Calculated properties

ωB97X-D3(BJ) run on gaseous AlMe(nPr)⁺, singlet, cation of: methyl(propyl)aluminium finished: shortest central atom–ligand distance d(Al–C) = 1.905 angstrom, longest Al–C distance from the central atom to a ligand = 1.915 angstrom, angle subtended at Al by two C atoms = 170 deg
RPBE run on Cl substituting for Ru at the coincidence interface of RuAl(110) with Ti-terminated TiN(111), one solute atom per 1.64 nm², matched at 13:21 surface cells, rotated by 11.3°, TiN strained by 1.7% and -1.2% (remark: the same calculation in r2SCAN missed its lab check; an idealized interface, with no sites tried inside the TiN; the conductor would break within itself first) finished: ΔW_sep per solute atom (Rice-Wang), solute on the TiN fracture surface, negative for embrittlement = -4.46 eV
DD-RSH-CAM run on α-quartz O2Si [P3_221, No. 154], S atom occupying an O lattice site (remark: the carriers may be the host's own; the host's gap may be too wide) finished: ε(-2/0) − Ev = 10.06 eV, Ec − ε(-2/0) = 0.86 eV
rev-vdW-DF2 run on CH3CH(CH2)CH3 on Al-terminated Al3Ti(110) finished: shortest interfacial C–Al bond, adsorbate C to surface Al = 2.03 angstrom, d(C–C) in the adsorbate = 1.53 angstrom
r²SCAN molecular dynamics run on ordered Si0.5Ge0.5 [F-43m, No. 216], recoiling Ge atom, bonded to 4 Si, 144-atom cell at 0 K, kicked along [-0.2 -1 -0.57], 29° from pointing at a bonded neighbour, on a line that passes 1.2 Å from the Si atom 2.1 Å ahead finished: max. PKA displacement (E_PKA = 20.6 eV) = 3.51 angstrom, max. PKA displacement (E_PKA = 22.6 eV) = 3.65 angstrom, max. PKA displacement (E_PKA = 24.8 eV) = 3.77 angstrom
harmonic transition-state theory on RPBE//rev-vdW-DF2 run on step in which adsorbed AlH(CH3)2Cl and adsorbed ScCl2 react to give adsorbed Al(CH3)2Cl and adsorbed ScHCl2 on Al/Sc-terminated Al3Sc(111) (remark: the barrier may be too low, as DFT didn't follow the whole path) finished: log10 kb (s⁻¹ per site, unit coverages) at 300 °C = 11.5
r²SCAN+rVV10 run on bare IrO2(110), etch step NF3(g) → F (on 1 Ir) + NF2 (on 1 Ir) (NF3 breaking its N-F bond), 1.20 nm² cell (remark: a structure isn't fully relaxed) finished: zero-point energy correction to the reaction energy, from separated reactants to product = 0.03 eV
rev-vdW-DF2 run on the reaction SiH2Cl2* → SiH2Cl* + Cl* on Co(0001) (remark: this method missed its lab check; it probably has a faster way to split; only an estimate, as no saddle converged; a reactant or product has no intact minimum) finished: apparent activation barrier, referenced to the gas-phase reactant = -0.27 eV
HSE06 at r²SCAN's lattice run on monoclinic HfO2 [P2_1/c, No. 14], Ca atom occupying a Hf lattice site adjacent to a N atom occupying an O lattice site, charge +2, at a 3-fold site of O, C1 symmetry, local vibrational mode: the highest of 2 (remark: its lab check passed, but had no case like this) finished: harmonic vibrational wavenumber = 1152 cm^-1
scalar-relativistic ωB97M-V run on Kr–Te pair (neutral atoms, isolated), lowest electronic state found, relative to the separate atoms (remark: not checked against measurements) finished: pair potential V(r) at r = 3.5 Å = 0.017 eV, pair potential V(r) at r = 3.75 Å = -0.015 eV
CCSD(T)//ωB97X-D3(BJ) run on Br⁻ production by DEA to gas-phase C2F3Br with C2F3 as the neutral fragment, parent molecule: bromotrifluoroethylene (remark: not checked against measurements) finished: thermodynamic threshold (T = 0 K) = 0.21 eV
r²SCAN on r²SCAN+rVV10 geometries run on TiN(111), with a full layer of O in the places of the next N, and H on one O in three, C atom (bonded to 2 H, C and Al; one of 3 alike) of intact adsorbed AlEt3, coverage 1.08 per nm² (remark: an idealized termination) finished: Bader atomic charge q(C) in the electronic ground state = -0.65 e
r²SCAN+SOC + a Boltzmann size-effect model run on alpha-C2Y, averaged over orientations, single crystal with fully diffuse surfaces (remark: not checked against measurements; its bulk resistivity comes from a calculation that missed its lab check) finished: resistivity at 295 K for a film thickness of 5 nm = 25.7 μΩ-cm, resistivity at 295 K for a film thickness of 10 nm = 20.3 μΩ-cm, resistivity at 295 K for a film thickness of 20 nm = 17.5 μΩ-cm, resistivity at 295 K for a film thickness of 50 nm = 16.0 μΩ-cm
PBEsol on rescaled r²SCAN geometries run on Os [P6_3/mmc, No. 194], free-standing 1 nm diameter [0001] nanowire, 24 atoms per repeat, 300 K, current along the wire (remark: not checked against measurements; functionals differ widely on its moments) finished: ballistic Landauer conductance = 10.4 G₀, Sharvin conductance per unit area = 1.04 ×10¹⁵ S/m², Sharvin conductance per unit area relative to the bulk value = 0.720, relative conductivity σ/σ_bulk (constant-τ approximation, same τ for both) = 0.273
TASK on r²SCAN+rVV10 geometries run on short-circuited Pt/PbTiO3/Pt heterostructure (tetragonal P4mm film, all layers (001)-oriented), 17 cation planes thick, ending in PbO, fcc Pt strained to fit the film, single domain, with Ba in place of all the outermost cations at its top interface, at the bottom electrode (remark: the same calculation in r2SCAN+rVV10 missed its lab check; carriers spilled into the film in r2SCAN+rVV10, so barriers and fields reflect a pinned band edge, not the interface; an interface reacted; includes any change in the interface's bonding) finished: ΔφBn on switching P from pointing toward the electrode to pointing away from it = 0.29 eV
scalar-relativistic r²SCAN run on Sn–Lu pair (neutral atoms, isolated), lowest electronic state found, head-on collision, by centre-of-mass energy (remark: not checked against measurements) finished: internuclear separation at closest approach for E = 1000 eV = 0.731 angstrom, internuclear separation at closest approach for E = 3000 eV = 0.538 angstrom
LAK ΔSCF on r²SCAN geometries run on amorphous mixed oxide of indium, gallium and zinc in the atomic proportions 2:2:1, In atom (with a share of the trapped electrons; neighbours O at 2.13, 2.15, 2.16 and 2.44 Å; nearest metal Ga at 2.69 Å; 3.5 Å from the defect) at interstitial H (charge -1; as a hydroxyl; nearest metals Zn at 2.5 Å, In at 2.6 Å, In at 2.6 Å, Zn at 2.9 Å and Ga at 3.0 Å) (remark: not checked against measurements; a learned potential made the glass; metals trap two of the electrons, and in HSE06 such forms are almost never as stable as charge +1; includes a lasting rearrangement of the glass; without the cell's charged background, about 0.2 eV higher per unit of positive charge) finished: core-electron binding energy shift ΔCEBE of In 3d from the In mean in the defect-free film = -0.44 eV
r²SCAN-D4//ωB97X-D3(BJ) run on the gas-phase dissociative ionization e⁻ + HfCl3(OH) → HfCl2(OH) + Cl⁺ + 2 e⁻ (remark: not checked against measurements) finished: thermodynamic threshold (T = 0 K) = 18.30 eV
HSE06 run on ZrO2 (polar orthorhombic, No. 29) doped with La on 12.5% of cation sites and F on 6.25% of anion sites, stress-free, one quasi-random Zr28La4O60F4 cell finished: mean static dielectric constant at fixed strain = 25.7, static dielectric constant along the long a axis at fixed strain = 21.9, ε22(0), electronic plus ionic, at fixed strain = 26.7, εcc(0) at fixed strain, c being the polar axis = 28.5
transition-state theory on PBE0-D3(BJ) run on gas-phase reaction Rh(thd)3 + NH3 → Rh(NH2)(thd)2 + Hthd, thd: 2,2,6,6-tetramethyl-3,5-heptanedionato (remark: not checked against measurements; the saddle lies below the separated products; a lower saddle may have been missed; the barrier from the reactants' complex may be much higher) finished: log10 of the effective first-order rate constant in s⁻¹ for 100 Pa of coreactant at 200 °C = -10.5, log10 of the effective first-order rate constant in s⁻¹ for 100 Pa of coreactant at 300 °C = -8.2, log10 of the effective first-order rate constant in s⁻¹ for 100 Pa of coreactant at 400 °C = -6.6
r²SCAN + Boltzmann transport with a constant mean free path run on Ca3Ga5 [Cmcm], r2SCAN structure, axes a < b < c (remark: this method missed its lab check; so anisotropic that a polycrystal's value can lie far from the mean) finished: apparent charge-carrier density from the modulus of the mean Hall constant at 295 K = 1.38 ×10²² cm⁻³, carrier Hall mobility normalised to a mean free path of 1 nm at 295 K = 1.41 cm2/V·s
ωB97M-V//ωB97X-D3(BJ) run on gas-phase dissociation MgMe⁻ → Mg + CH3⁻ (remark: not checked against measurements) finished: ΔE_diss(0 K) = 1.74 eV
HSE06 (partly with r²SCAN force constants) + T-matrix and Boltzmann transport run on GaInO4Zn [R3m, No. 160], Hf atom occupying an In lattice site, ordered model, charge +1, no free-carrier scattering, 1e20 defects/cm³ (remark: the same calculation in r2SCAN missed its lab check on dopants that give free carriers; the defect's scattering is probably a little low; the real, disordered material conducts heat much less well) finished: mean phonon scattering rate at 0.5 THz due solely to defect-induced IFC changes = 0.0030 ns⁻¹, mean phonon scattering rate at 1 THz due solely to defect-induced IFC changes = 0.045 ns⁻¹, mean phonon scattering rate at 1.5 THz due solely to defect-induced IFC changes = 0.36 ns⁻¹, mean phonon scattering rate at 2 THz due solely to defect-induced IFC changes = 3.5 ns⁻¹, mean phonon scattering rate at 3 THz due solely to defect-induced IFC changes = 39 ns⁻¹, mean phonon scattering rate at 4 THz due solely to defect-induced IFC changes = 34 ns⁻¹
PBEsol run on Cu at the coincidence interface of Rh(111) with N-terminated TiN(111), one solute atom per 1.00 nm², matched at 16:13 surface cells, rotated by 13.9°, TiN strained by -0.4% and -0.4% (remark: the same calculation in r2SCAN missed its lab check; an idealized interface, with no sites tried inside the TiN) finished: Δ(2γ_int) per solute atom in the Rice-Wang model, solute on the Rh fracture surface (negative = embrittling) = 0.04 eV
transition-state theory with Eckart tunneling on PW6B95-D3(BJ)//ωB97X-D3(BJ) run on the gas-phase protolysis CoCp2 + N2H4 → Co(NH2NH)Cp + CpH (remark: the same calculation in ωB97M-V missed its lab check on rates) finished: log10 of the high-pressure-limit rate constant (cm³ molecule⁻¹ s⁻¹) at 100 °C = -32.5, log10 of the high-pressure-limit rate constant (cm³ molecule⁻¹ s⁻¹) at 200 °C = -28.6, log10 of the high-pressure-limit rate constant (cm³ molecule⁻¹ s⁻¹) at 300 °C = -26.0, log10 of the high-pressure-limit rate constant (cm³ molecule⁻¹ s⁻¹) at 400 °C = -24.1
optB88-vdW//rev-vdW-DF2 run on *SiH3Cl → *SiH3 + *Cl on CoSi2(111) (Si-terminated) (remark: the same calculation in rev-vdW-DF2 missed its lab check) finished: energy barrier for the surface reaction from the adsorbed initial state = 0.83 eV, apparent activation barrier, referenced to the gas-phase reactant = 0.47 eV
r²SCAN+rVV10 run on wurtzite AlN with Ga on 83.3% of the cation sites, stress-free, one quasi-random Ga40Al8N48 cell (remark: the same calculation in HSE06 missed its lab check) finished: theoretical electronic band gap (counting any defect levels) = 2.8 eV
PBE0-D3(BJ) on r²SCAN+rVV10 geometries run on amorphous SiCN:H with a hydrogen content of 39 at.% (simulation cell Si36N22C28H54), one HF molecule, at one cell's lowest site, centred 2.25 Å from the nearest atom of the undisturbed glass, closest contact H to N 1.53 Å (remark: not checked against measurements; the glass is a bond-switching model; for the intact gas, which may also react with the glass) finished: energy of solution from the gas phase (negative if energetically favourable) = -0.70 eV
B2GP-PLYP-D3(BJ)//ωB97X-D3(BJ) run on the gas-phase ion-pair formation e⁻ + NbF5 → NbF4⁺ + F⁻ + e⁻ (remark: not checked against measurements) finished: thermodynamic threshold (T = 0 K) = 10.11 eV
rev-vdW-DF2//r²SCAN+rVV10 run on fluorinated α-Al2O3(0001), with 10.2 F per nm², reaction Al(C2H5)* + 2 F* → Al vacancy + AlF2(C2H5)(g) at a top Al atom (originally bonded to 3 F and 3 O), in a rebuilt form of the surface, 1.37 nm² cell (remark: not checked against measurements; a state may be metastable; the starting site has a lower form; the surface has many rebuilt forms, and lower ones may exist) finished: energy cost of releasing the etch product from the surface into the gas phase = 4.03 eV
PBEsol on r²SCAN+rVV10 geometries run on free-standing (101) slab of tetragonal (P42/nmc) HfO2 with 6 cation layers, indexed on a 3.6 × 3.6 × 5.2 Å cell, bare, doped with 2 Sm for Hf and 1 O vacancy per 45 Å² cell, dopants in the middle layers (remark: not checked against measurements; the doped film is only metastable) finished: solution energy (taking up bixbyite Sm2O3 and giving off monoclinic HfO2) = -0.198 eV per Sm, unsigned change in vacuum-level step relative to the undoped film = 0.41 eV
B2GP-PLYP-D3(BJ)//ωB97X-D3(BJ) run on gas-phase dissociative electron attachment e⁻ + NbCl4(NHMe) → NbCl4 + NHMe⁻ (remark: not checked against measurements) finished: thermodynamic threshold (T = 0 K) = 2.45 eV